{"formula": "an extra Mo atom in amorphous AlN", "case": "charge +4, mean over cells' lowest sites", "xc": "r2SCAN", "remark": "this method missed its lab check; a learned potential made the glass", "nearest-neighbour distance from Mo [Å]": 1.84}
{"formula": "cobalt (Co)", "sg": "P63/mmc", "case": "Co-site Mo at an ⟨a⟩ edge dislocation of the prismatic slip system, 1/3⟨11-20⟩(1-100) slip system, line direction ξ = [0001], 1 defect per 8.2 Å of line length", "xc": "RPBE", "shortest bond length of Mo at the dislocation core [Å]": 2.48, "Löwdin atomic charge of Mo at the dislocation core [e]": -0.12, "m_Hirshfeld(Mo) at the dislocation core [μB]": 0.56, "core-centre distance of the minimum-energy site [Å]": 1.4, "Voronoi excess volume of its most favourable core site before segregation [%]": 18.3}
{"formula": "amorphous TiO2 with one added Mo atom", "case": "q = +5, average of the lowest-energy sites of the cells", "xc": "r2SCAN", "remark": "this method missed its lab check; a learned potential made the glass", "nearest-neighbour distance from Mo [Å]": 1.80}
{"formula": "an extra Mo atom in amorphous HfSiO4", "case": "charge +1, mean over cells' lowest sites", "xc": "r2SCAN", "remark": "this method missed its lab check; a learned potential made the glass", "nearest-neighbour distance from Mo [Å]": 2.09}
{"formula": "Mo interstitial in hydrogenated amorphous silicon nitride (a-SiN:H, 20 at.% H)", "case": "q = +4, average of the lowest-energy sites of the cells", "xc": "r2SCAN", "remark": "this method missed its lab check; the glass is a bond-switching model; charge or spin leaves the guest in some cells", "nearest-neighbour distance from Mo [Å]": 1.87}
{"formula": "amorphous HfAl2O5 with one added Mo atom", "case": "q = +4, average of the lowest-energy sites of the cells", "xc": "r2SCAN", "remark": "this method missed its lab check; a learned potential made the glass", "nearest-neighbour distance from Mo [Å]": 2.01}
{"formula": "amorphous In2O3 with one added Mo atom", "case": "q = 0, average of the lowest-energy sites of the cells", "xc": "r2SCAN", "remark": "this method missed its lab check; a learned potential made the glass; charge or spin leaves the guest in some cells", "nearest-neighbour distance from Mo [Å]": 1.97}
{"formula": "excess Mo atom dissolved in fluorosilicate glass (SiOF) at 7% F", "case": "q = +3, average of the lowest-energy sites of the cells", "xc": "r2SCAN", "remark": "this method missed its lab check; the glass is a bond-switching model", "nearest-neighbour distance from Mo [Å]": 2.09}
{"formula": "ruthenium metal (Ru)", "sg": "P63/mmc", "case": "Ru-site Mo at an ⟨a⟩ edge dislocation of the prismatic slip system, 1/3⟨11-20⟩(1-100) slip system, line direction ξ = [0001], 1 defect per 8.5 Å of line length", "xc": "PBEsol", "shortest bond length of Mo at the dislocation core [Å]": 2.6, "Löwdin atomic charge of Mo at the dislocation core [e]": 0.18, "core-centre distance of the minimum-energy site [Å]": 1.6, "Voronoi excess volume of its most favourable core site before segregation [%]": 21.2}